{"compound": "copper (001)", "space_group": "Fm-3m", "system": "t_film = 7.2 Å", "method": "DFT (PBEsol)", "computed band-gap energy [eV]": 0.0, "expt.": "bulk Cu (Fm-3m): band gap = 0 eV (a metal, no gap)"}